crystal & space group & system & method & V/N [Å3/atom] \\
\hline
rhombohedral Al$_5$AsSb$_4$ & R3m, no. 160 & at 6 GPa & DFT-r2SCAN & 25.8 \\
NiAs-type scandium monotelluride & P6$_3$/mmc, no. 194 & +1% uniaxial strain along [1-100] & DFT (LDA) & 24.1 \\
monoclinic Ge$_5$Sn & P2$_1$, no. 4 & - & PET-OMat-S (machine-learned potential) & 23.3 \\
orthorhombic K$_2$AuAs (potassium gold arsenide) & Cmcm, no. 63 & - & DFT-r2SCAN & 29.5 \\
orthorhombic GaAl$_4$As$_5$ (gallium aluminum arsenide) & Imm2, no. 44 & - & PET-MAD-S 1.6 (machine-learned potential) & 22.9 \\
cubic PdNi intermetallic & Pm-3m, no. 221 & - & PET-OMat-S (machine-learned potential) & 13.2 \\
tetragonal V$_3$Ag$_2$ intermetallic & I4/mmm, no. 139 & - & PET-OMat-S (machine-learned potential) & 15.3 \\
tetragonal HfNb$_2$WO$_{10}$ (hafnium niobium tungsten oxide) & P4mm, no. 99 & - & DFT-HSE06 & 14.4 \\
Zn2CdTeO6 & R3 & - & DFT-r2SCAN & 11.6 \\
orthorhombic Sr$_2$CdBi$_2$ intermetallic & Cmc2$_1$, no. 36 & - & DFT-r2SCAN & 35.8 \\
Pb3Sn2SeTe4 & I4mm & at 6 GPa & DFT-r2SCAN & 29.5 \\
CuAu-type InGaAs$_2$ & - & +2% uniaxial strain along [001] & DFT-PBEsol & 25.6 \\